DFT results

L12 Al₃Sc Σ5 (210)[001] symmetric tilt boundary with Si replacing Sc, solute coverage 0.89 atoms/nm² / DFT-r2SCAN / minimum Si-Al distance 2.56 Å / minimum Si-Sc distance 2.77 Å / expansion normal to the boundary relative to the clean boundary 0.03 Å